Compound & Case & Method & Remark & Result \\
\hline
monoclinic (P21/c) Hf0.25Zr0.75O2 with Al on 6.25% of the cation sites and compensating vacancies on 1.56% of the O sites & stress-free, one quasi-random Zr23Hf7Al2O63 cell & DFT-r2SCAN & - & εr^S (static, mean) 18.8; minimum principal value of the static relative permittivity tensor at fixed strain 15.9; intermediate principal low-frequency dielectric constant at constant strain, ionic plus electronic 19.3; highest principal static k value at fixed strain 21.3 \\
amorphous indium gallium zinc oxide with an atomic ratio of In:Ga:Zn = 1:3:2 & O atom (bonded to 1 Ga and 2 Zn; 3.98 Å from the defect) at an O vacancy holding one H (charge -1; as H on metal; the missing O was bonded to 2 Ga and 1 Zn; nearest metals Ga at 1.5 Å, Ga at 1.6 Å, Zn at 2.0 Å, Ga at 3.5 Å and Zn at 3.5 Å) & DFT-r2SCAN & not checked against measurements; a learned potential made the glass; metals trap two of the electrons, and in HSE06 such forms are almost never as stable as charge +1; without the cell's charged background, about 0.2 eV higher per unit of positive charge; with the core hole its sign may differ & initial-state O 1s core-level shift (CLS) from the mean O binding energy in the defect-free film 0.27 eV; initial-state contribution to the O 1s binding energy shift, referenced to the same atom with no defect present -0.02 eV \\